Calculated properties

magnesium phosphide (#224)
functional: PBE
theoretical energy band gap: 1.1 eV
observed: Mg3P2 (Ia-3): band gap = 1.6 eV (approximate value)